Compound, Theory, Remark, Binding energy of the free neutral atom to the sheet (positive if bound) [eV]
substrate-free 1L 2H-WSe₂ with one B adatom, HSE, the same atoms are lower as another defect; not checked against measurements, 1.96
an adatom of Na on free-standing monolayer 2H-WS2, rev-vdW-DF2, depends on the cell's size; not checked against measurements, 0.95